DFT results

Formula; Space group; Case; Theory; Remark; Result
ordered In0.25Al0.75P; Pmm2; -; r²SCAN+D3(BJ)-ATM; without LO-TO splitting; maximum zone-center phonon frequency (no LO-TO splitting) 449 cm⁻¹
BaGeAs2O8; C2/m; -1% biaxial strain in the (001) plane; SevenNet-l3i5+D3(BJ) (machine-learned potential); without LO-TO splitting; maximum zone-center phonon frequency (no LO-TO splitting) 887 cm⁻¹
Re3MoSe2Te6; P3m1; -; HSE06; -; net spin moment 0.2 μB/atom
Si3Ge2Sn; I-4m2; +1.2% uniaxial strain along [001]; OFR2; -; volume 23 Å³ per atom